DFT results

At the HSE06 hybrid DFT level, Ba2O (P4/nmm) shows a computed E_gap of 0.0 eV.

According to r2SCAN meta-GGA, ordered Ta1.5Nb1.5Sn (R32) has a computed E_gap of 0.0 eV.

At the HSE06 hybrid DFT level, SnRb2Se2S (P-1) shows a computed E_gap of 2.9 eV.

At the HSE06 hybrid DFT level, Tl3Al13S21 (Cm) shows a computed E_gap of 4.1 eV.

According to r2SCAN meta-GGA, Pd5SrGe2 (Immm) has a computed E_gap of 0.0 eV.

At the HSE06 hybrid DFT level, Fe6Ca2SrAs6 (C2/m) shows a computed E_gap of 0.1 eV.

According to r2SCAN meta-GGA, Zn2AgPd6 (Fmmm) has a computed E_gap of 0.0 eV.

According to r2SCAN meta-GGA, Zr2FeGa3 (Cm) has a computed E_gap of 0.0 eV.

According to HSE06 hybrid DFT, GaScCa2S5 (Cmc2_1) has a computed E_gap of 2.8 eV.

According to HSE06 hybrid DFT, PtVS2 (R-3m) has a computed E_gap of 0.0 eV.

At the r2SCAN meta-GGA level, ZnPt2Mo (P4/mmm) shows a computed E_gap of 0.0 eV.

At the GW (G0W0@HSE06) level, WTl2Cl6 (I4/mmm) shows a computed E_gap of 2.0 eV.

At the HSE06 hybrid DFT level, Sn2IrRhSr (P4/nmm) shows a computed E_gap of 0.0 eV.

According to HSE06 hybrid DFT, MnFr2F6 (Fm-3m) has a computed E_gap of 5.4 eV.

At the r2SCAN meta-GGA level, GaPtNb (P-6m2) shows a computed E_gap of 0.0 eV.

According to HSE06 hybrid DFT, ordered MgTe0.5Se0.5 (Cm) has a computed E_gap of 3.0 eV.